First-principles data

Within rev-vdW-DF2, AlH2(dmap) adsorbed on Al/Cu-terminated θ-CuAl2(101) (dmap: 1-dimethylamino-2-propoxide) (remark: a bond is so stretched that an adsorbate may be little more than its pieces) is found to have an Al–O bond distance in the adsorbate of 1.87 Å, a C–O bond distance in the adsorbate of 1.45 Å, an Al–N bond distance in the adsorbate of 2.08 Å, a longest C–N bond in the adsorbed species of 1.49 Å and an Al–H bond distance in the adsorbate of 1.60 Å.